DFT results

Compound	Space group	System	experimental value	Theory	Result
Ni11CdO16	P-4m2, no. 115	-	-	r2SCAN meta-GGA	magnetic moment per atom 0.1 μ_B/atom
tetragonal BaTiO3	P4mm	-4.5% uniaxial strain along [001]	unstrained BaTiO3 (P4mm): electron mass 6.5 m_e	DFT (PBEsol)	m_e* 0.61 m0